First-principles data

| Formula | Symmetry | System | Theory | Remark | Initial-state Si 2p core-level shift (CLS) in binding energy vs. pristine bulk, mean over 6 atoms 2.2 Å from the defect centre [eV] | Initial-state Si 2p core-level shift (CLS) in binding energy vs. pristine bulk, mean over 3 atoms 3.8 Å from the defect centre [eV] |
|---|---|---|---|---|---|---|
| 4H-SiC | P6_3mc | iron interstitial, 4H polytype, charge -2 | r2SCAN | such values missed their lab check; the frozen core may make Si's shifts 10 to 20% too large | -0.92 | -0.91 |